Computed values

hybrid DFT (HSE06) gives IrSiS (P21/c) (temperature: 300) a κL along the highest-κL direction (BTE, HSE06, 300 K) of 41.64 W/m·K, a Tr(κL)/3 of the isotope-pure crystal at room temperature from the phonon Boltzmann equation with HSE06 of 38.69 W/m·K, a four-phonon scattering fraction for heat-carrying phonons at room temperature (BTE, HSE06) of 2.0 %, a Λ50 at room temperature (phonon BTE, HSE06) of 237.5 nm, a κ_lat (a axis, 300 K, HSE06 BTE) of 33.91 W/m·K and a HSE06-BTE κl ∥ b at room temperature of 41.64 W/m·K.
hybrid DFT (HSE06) predicts that KNaLiAs (P-3m1) has a κL along the highest-κL direction (BTE, HSE06, 300 K) of 1.85 W/m·K.
hybrid DFT (HSE06) gives TiGeO4 (Cmmm) (temperature: 300) a κL along the highest-κL direction (BTE, HSE06, 300 K) of 27.27 W/m·K, a Tr(κL)/3 of the isotope-pure crystal at room temperature from the phonon Boltzmann equation with HSE06 of 19.09 W/m·K, a four-phonon scattering fraction for heat-carrying phonons at room temperature (BTE, HSE06) of 6.7 %, a Λ50 at room temperature (phonon BTE, HSE06) of 25.0 nm, a κ_lat (a axis, 300 K, HSE06 BTE) of 15.71 W/m·K and a HSE06-BTE κl ∥ b at room temperature of 13.41 W/m·K.
hybrid DFT (HSE06) predicts that TlCu3O2 (C2/m) (temperature: 300) has a κL along the highest-κL direction (BTE, HSE06, 300 K) of 0.58 W/m·K, a Tr(κL)/3 of the isotope-pure crystal at room temperature from the phonon Boltzmann equation with HSE06 of 0.49 W/m·K, a four-phonon scattering fraction for heat-carrying phonons at room temperature (BTE, HSE06) of 24.2 %, a Λ50 at room temperature (phonon BTE, HSE06) of 3.8 nm, a κ_lat (a axis, 300 K, HSE06 BTE) of 0.58 W/m·K and a HSE06-BTE κl ∥ b at room temperature of 0.58 W/m·K.